With hybrid DFT (HSE06), we obtain for a neutral Sn vacancy (site 2 of 4) in Sn2Ge5 in P1 (28-atom cell) a D(E) averaged from about 0.4 eV below to about 0.4 eV above EF of 0.202 states/eV per atom.

With HSE12s, we obtain for Au_{Sb} (3-fold site) in Sb2AsS2 in No. 12 (1/12 substitution) (remark: doubtful) a computed maximum gap around the Fermi energy of 0.276 eV.